compound	symmetry	system	theory	remark	average DOS within approximately ±0.2 eV of the Fermi level [states/eV per atom]
orthorhombic WVB4	#47	-	r²SCAN	-	0.420
hexagonal IrPtBa2Sb2	#187	-	optB86b-vdW+SOC	-	0.858
rhombohedral Mo2Cr4Nb	#166	on the lattice of VCr4Mo2	GGA-PBEsol	-	0.615
cubic NbCs2I6	#225	+1.2% biaxial strain in the (110) plane	GGA-PBEsol	doubtful: a missing or small moment may come from starting with too little spin, or none	0.997